PBE0-D3(BJ)//ωB97X-D3(BJ) run on gaseous Ir(C2H5)F5 (remark: strong spin-orbit coupling is left out) finished: energy of the doublet relative to the quartet = 22.9 kJ/mol
PW6B95-D3(BJ)//ωB97X-D3(BJ) run on gaseous Co(NH2NH)Cl finished: energy of the doublet relative to the quartet = 35.8 kJ/mol